Simulation summary

r2SCAN run on Sb₃O₇F (Cmmm) finished: net magnetization = 0.00 μB per atom